Relaxed structures from a DFT study of Cl on O's site next to interstitial O in ZrO2 (P21/c); on the O site with 3 Zr at a mean 2.09 Å

They can include metastable forms, forms that only their symmetry keeps from distorting, and reference structures, such as a clean host or a free molecule. Many lattices were held, and may come from another functional. Learned potentials proposed many of the starting structures, and made any amorphous part.

A supercell with the defect (1 Cl, 96 O and 48 Zr atoms, charge -2, net moment 1 μB), relaxed in HSE06:
145
Lattice="-4.2917 -10.4497 -5.2508 4.2917 -10.4497 5.2508 -11.1685 5.2249 5.2802" pbc="T T T"
Zr -3.384 -10.215 -3.688
O -4.98 -9.101 -2.712
O -4.515 -11.812 -2.478
O -4.47 -6.559 -2.506
O -2.568 -4.262 -1.88
O -2.604 -14.784 -1.826
O -7.828 -9.653 -1.811
O -2.682 -9.597 -1.782
Zr -6.078 -10.693 -1.501
Zr -6.067 -5.487 -1.495
Zr -3.818 -13.297 -1.083
Zr -8.952 -8.073 -1.129
Zr -3.841 -8.047 -1.077
O -7.129 -7.195 -0.989
O -2.079 -17.359 -0.775
O -7.255 -12.201 -0.782
O -2.137 -12.187 -0.785
O -12.433 -6.936 -0.772
O -2.1 -6.946 -0.798
O -0.237 -19.604 -0.081
O -5.386 -14.419 -0.111
O -0.205 -14.385 -0.131
O -10.546 -9.185 -0.129
O -5.379 -9.233 -0.064
O -0.215 -9.174 -0.089
O -0.227 -3.962 -0.108
O -5.319 -3.94 -0.137
O -4.926 -11.748 0.142
O -10.113 -6.468 0.114
O -4.889 -6.548 0.133
O -8.216 -8.796 0.745
O -3.058 -13.957 0.815
O -3.039 -8.737 0.812
O -13.377 -3.503 0.836
O -3.022 -3.549 0.808
O -8.383 -3.182 0.845
Cl -7.355 -5.485 0.969
Zr -1.325 -18.038 1.124
Zr -6.496 -12.854 1.115
Zr -1.297 -12.874 1.08
Zr -11.636 -7.606 1.125
Zr -1.326 -7.633 1.105
Zr -11.635 -2.372 1.12
Zr -6.529 -2.356 1.112
Zr -1.343 -2.407 1.137
Zr -6.51 -7.785 1.167
Zr -4.242 -15.451 1.539
Zr 0.941 -15.395 1.468
Zr -9.426 -10.257 1.535
Zr -4.199 -10.27 1.542
Zr 0.95 -10.271 1.529
Zr -4.263 -5.026 1.539
Zr 0.924 -5.015 1.536
Zr -9.677 -4.801 1.531
Zr -4.243 0.212 1.534
O -2.511 -16.524 1.826
O -7.677 -11.35 1.837
O -2.498 -11.348 1.827
O -2.521 -6.128 1.838
O -7.648 -0.789 1.82
O -12.854 -6.119 1.865
O -2.541 -0.909 1.864
O -5.811 -14.341 2.503
O -0.635 -14.345 2.496
O -5.753 -9.17 2.542
O -10.945 -9.092 2.471
O -0.62 -9.127 2.501
O -0.645 -3.907 2.524
O -5.787 -3.83 2.533
O -5.806 1.361 2.5
O -11.2 -3.831 2.639
O -5.353 -17.016 2.742
O -10.512 -11.804 2.768
O -5.349 -11.801 2.757
O -0.189 -11.807 2.764
O -0.192 -6.581 2.753
O -10.545 -6.513 2.761
O -5.318 -6.549 2.763
O -10.482 -1.307 2.78
O -5.374 -1.329 2.768
O -7.789 -7.289 2.868
O -8.666 -4.301 3.317
O -8.654 -14.781 3.431
O -3.45 -9.557 3.441
O 1.698 -9.514 3.44
O -3.474 -4.339 3.432
O -8.638 0.907 3.448
O -3.497 -14.806 3.47
O -8.69 -9.664 3.456
Zr -6.93 -15.903 3.727
Zr -1.732 -10.663 3.724
Zr -7.008 -5.544 3.735
Zr -1.771 -5.452 3.726
Zr -12.079 -0.224 3.749
Zr -6.929 -0.21 3.743
Zr -6.935 -10.673 3.751
Zr -12.021 -10.615 3.769
Zr -12.099 -5.458 3.798
Zr -9.495 -7.871 4.046
Zr -9.831 -13.283 4.192
Zr 0.493 -13.287 4.164
Zr -4.665 -13.248 4.16
Zr -4.684 -8.059 4.163
Zr 0.512 -8.043 4.164
Zr -4.703 -2.856 4.157
Zr -9.842 -2.83 4.177
Zr -9.83 2.389 4.2
O -2.922 -12.176 4.417
O -8.131 -12.176 4.468
O -2.962 -6.945 4.466
O -8.121 -1.722 4.468
O 2.16 -12.127 4.582
O -8.36 -6.406 4.991
O -6.364 -14.357 5.08
O -1.072 -9.165 5.129
O -6.269 -9.139 5.144
O -6.25 -3.979 5.163
O -10.916 -11.7 5.403
O -5.812 -11.651 5.365
O -0.637 -11.705 5.392
O -10.989 -6.474 5.414
O -5.817 -6.524 5.39
O -0.629 -6.487 5.38
O -10.931 -1.277 5.406
O -5.795 -1.29 5.393
O -10.941 3.957 5.438
O -8.986 -8.706 5.972
O -3.924 -8.707 6.059
O 1.247 -8.713 6.081
O -9.039 -3.546 6.052
O -3.92 -3.519 6.062
O -9.065 1.716 6.079
Zr -2.196 -7.611 6.351
Zr -7.355 -2.406 6.379
Zr -7.356 -7.547 6.469
Zr -5.121 -10.202 6.792
Zr -5.122 -4.992 6.795
O -8.525 -11.296 7.099
O -3.407 -6.124 7.089
O -8.54 -0.9 7.105
O -8.638 -6.246 7.391
O -6.664 -9.086 7.806
O -6.693 -3.888 7.793
O -6.213 -6.541 8.058
Zr -7.79 -5.446 9.09
